| formula | symmetry | theory | result |
|---|---|---|---|
| calcium rhodium platinum silicide (Ca2Rh3PtSi4) | P-4m2 | DFT (r2SCAN) | E_form -0.95 eV per atom |
| actinium copper manganese oxide (Ac3CuMn2O9) | P-3m1 | r2SCAN+U | number of electrons in occupied 5f states per Ac atom 0.4; band center ε_5f − EF of occupied Ac states -3.76 eV; number of electrons in occupied 2p states per O atom 4.9; band center ε_2p − EF of occupied O states -3.73 eV |